Computed values

O vacancy near the interface of HfO2 on SiO2 on Si(001), 3.6 Å inside the amorphous HfO2 layer from interface 3 (second SiO2/HfO2 boundary), 3 Hf neighbours bonded
functional: HSE06 hybrid DFT
remark: one site in one model; not converged with the cell's size; a lower structure may be missing; this method missed its lab check
transition level above valence band of Si (+2/0): 0.57 eV
transition level below conduction band of Si (+2/0): 0.56 eV
transition level above valence band of amorphous HfO2 (+2/0): 3.79 eV
transition level below conduction band of amorphous HfO2 (+2/0): 1.76 eV
transition level above valence band of amorphous SiO2 (+2/0): 4.42 eV
transition level below conduction band of amorphous SiO2 (+2/0): 3.05 eV

InGaZnO4:La (R3m) at a doping concentration of 7.7×10²⁰ cm⁻³ (6.25% of Ga replaced), crystalline, separate Ga and Zn layers, periodic dopants (q = 0), cell fixed to the undoped r2SCAN lattice
functional: r2SCAN meta-GGA
remark: not checked against measurements
mean linear lattice strain if the cell were freed: 0.496 %
lattice strain along c if the cell were freed: 0.494 %
lattice strain perpendicular to c if the cell were freed: 0.496 %
linear lattice strain per dopant density: 6.46 Å³
calculated change in the band gap from the dopants' lattice strain alone: -0.057 eV

SiH3CH3* → SiH2CH3* + H* on Si-terminated CoSi2(111) with 16.1 Si/nm² preadsorbed, slab cell with a surface area of 1.12 nm²
functional: harmonic transition-state theory on r2SCAN+rVV10//rev-vdW-DF2
remark: the same calculation in rev-vdW-DF2 missed its lab check on clean surfaces' barriers
log10 of the forward rate constant in s⁻¹ (200 °C): 6.9
log10 of the forward rate constant in s⁻¹ (300 °C): 7.7
log10 of the forward rate constant in s⁻¹ (400 °C): 8.3
log10 of the backward rate constant in s⁻¹ (300 °C, per site at unit coverages): -1.2
log10 of the reaction probability per collision from the gas (300 °C): -4.8

RuTi (Pm-3m), Nb migration by the vacancy mechanism, on Ru's site, paired with a vacancy of Ru
functional: r2SCAN meta-GGA
remark: a structure wasn't relaxed in its final electronic state
Bader charge of Nb (in the lowest state): -0.28 e
magnetic moment of Nb (in the lowest state): 0 μB
relaxation volume (in the lowest state): 0.7 Å³
shortest Nb-Ti distance (in the lowest state): 2.66 Å
shortest Nb-Ru distance (in the lowest state): 3.10 Å

transition state of the gas-phase abstraction Sc(acac)3 + H → Sc(CH3C(O)CHC(CH2)O)(acac)2 + H2, doublet path; acac: acetylacetonate
functional: ωB97X-D3(BJ)
magnitude of the imaginary frequency: 1490 cm-1
total Hirshfeld charge on the first reactant's atoms: 0.00 e
net spin population on the first reactant's atoms: 0.55

SiH2Cl2(ads) → SiHCl2(ads) + H(ads) on WSi2(112) (tetragonal, Si termination, F precoverage 14.5 nm⁻²), slab cell with a surface area of 1.24 nm²
functional: rev-vdW-DF2
remark: the layer has a lower arrangement that the search missed; the surface itself rearranges; counts from the reactant's rearranged layer; may include a further rebuilding of the surface
Si-H distance in the transition state (breaking bond): 2.03 Å
magnitude of the transition state's imaginary frequency (rigid slab): 783 cm-1
net Bader charge on the adsorbate in the transition state: -0.25 e
zero-point correction to the forward barrier: -0.07 eV

amorphous H12Si108 (a-Si:H, 10 at.% H), reaction Si-H + H2S → Si-SH + H2 of one molecule with one Si-H bond, one 1.49 Å Si–H bond picked for a low transition state, attacked Si bonded to 1 H and 3 Si, leaving H bonded to 1 Si
functional: r2SCAN on r2SCAN+rVV10 geometries
remark: not checked against measurements; a learned potential made the glass; some cells of the glass have a lower form
energy of the molecule beside the bond before it reacts (relative to the free gas and the empty glass): -0.14 eV

outward transport of fluorine atoms at the NiAl (100) facet terminated by aluminum, areal density 1.5 F atoms/nm², from the strongest binding site no more than 2.15 Å below the surface to the strongest one on it
functional: r2SCAN+rVV10 on rescaled rev-vdW-DF2 geometries
remark: not checked against measurements
overall barrier (without zero-point energy): 0.63 eV